First-principles data

aqueous [Ge(C4H4O5)(OH)3]⁻ (trigonal bipyramidal, singlet, ligand bound by 1 alcohol O and 1 carboxyl O, protonated at carboxyl O; ligand, in any protonation state: L-malate) was studied in B3LYP-D4/C-PCM with 12 explicit outer waters, where its mean bond length from Ge to the ligand's alcohol O equals 1.834 Å, its mean bond length from Ge to the ligand's carboxyl O equals 2.016 Å, its mean bond length from Ge to hydroxide equals 1.814 Å, its number of hydrogen bonds donated to the outer waters equals 4 and its number of hydrogen bonds accepted from the outer waters equals 8.